C [Fd-3m], +0.8% uniaxial strain along [001] | PBEsol | strain energy: 0.711 meV per atom | uniaxial normal stress (compression negative): 8.286 GPa
fcc Ca [Fm-3m], +1% biaxial strain in the (111) plane | PBE | strain energy: 1.115 meV per atom | direction-averaged in-plane stress σip (positive for tension): 0.484 GPa
LiBaF3 [Pm-3m], +2% uniaxial strain along [001] | LDA | strain energy: 2.124 meV per atom | uniaxial normal stress (compression negative): 2.752 GPa
rutile ZnF2 [P42/mnm], (001) plane strained biaxially by +3%, remaining dimensions unchanged | PBEsol | strain energy: 11.29 meV per atom | direction-averaged in-plane stress σip (positive for tension): 5.450 GPa
half-Heusler ScNiSb [F-43m], (111) plane strained biaxially by -0.5% | PBEsol | strain energy: 0.730 meV per atom | direction-averaged in-plane stress σip (positive for tension): -1.181 GPa
hexagonal diamond Si [P63/mmc], +2.25% [1-100]/[11-20] shear strain | RPBE | strain energy: 2.165 meV per atom | shear stress: 1.487 GPa
tetragonal ZrO2, (001) plane strained biaxially by +1% | PET-OMat-S (machine-learned potential) | strain energy: 3.743 meV per atom | direction-averaged in-plane stress σip (positive for tension): 5.096 GPa
hexagonal La2O3, uniaxial strain ∥ [11-20]: +1%, transverse dimensions constant | PBEsol | strain energy: 0.910 meV per atom | uniaxial normal stress (compression negative): 2.109 GPa
B3 AlAs, +0.75% uniaxial deformation along [111] | GFN1-xTB (tight binding) | strain energy: 0.349 meV per atom | uniaxial normal stress (compression negative): 0.713 GPa
CaGaSiH [P3m1], +1.5% biaxial strain in the (0001) plane | r²SCAN | strain energy: 4.520 meV per atom | direction-averaged in-plane stress σip (positive for tension): 2.754 GPa
cubic NaPF6 [Fm-3m], (001) plane strained biaxially by +3% | r²SCAN (remark: doubtful) | strain energy: 3.747 meV per atom
tetragonal OsO2 [P42/mnm], (001) plane strained biaxially by +3% | PET-OMAD-S (machine-learned potential) | strain energy: 21.48 meV per atom | direction-averaged in-plane stress σip (positive for tension): 9.688 GPa
tetragonal BaO2, +1.5% [110]/[001] shear strain | r²SCAN | strain energy: 0.393 meV per atom | shear stress: 0.466 GPa
moissanite-6H (SiC), (11-20) plane strained biaxially by +0.8% | PET-OMAD-S+D3(BJ) (machine-learned potential) | strain energy: 2.148 meV per atom | direction-averaged in-plane stress σip (positive for tension): 4.186 GPa
delafossite CuGaO2 [R-3m], +2.4% uniaxial deformation along [0001] | PET-OMat-S+D3(BJ) (machine-learned potential) | strain energy: 8.024 meV per atom | uniaxial normal stress (compression negative): 9.553 GPa
zinc-blende ZnS [F-43m], +1.5% biaxial strain in the (001) plane | PET-OMat-S (machine-learned potential) | strain energy: 2.468 meV per atom | direction-averaged in-plane stress σip (positive for tension): 1.323 GPa